We ran HSE on Co at an interstitial site in m-hafnium(IV) oxide (net magnetization 0 μB (q = -1), 1 μB (q = -2)) (remark: a lower electronic state was found; one charge is never the lowest (negative U); the host also self-traps holes; such energies were too low in their lab check) and found that its classical (Franck-Condon) emission energy for radiative hole capture at charge -2 is 2.38 eV.